Formula, Symmetry, Functional, Maximum magnetic moment on an individual atom [μ_B], Spontaneous magnetization [T], abs(P(EF)) [%], Ferromagnetic stabilization energy relative to the lowest competing magnetic order [meV per magnetic atom]
Mn4FeCo3, Immm, r²SCAN, 3.27, 0.00, 0.00, -126
tantalum vanadium oxide Ta3VO8, "Cm, monoclinic", r²SCAN, 1.86, 0.00, 0.00, -20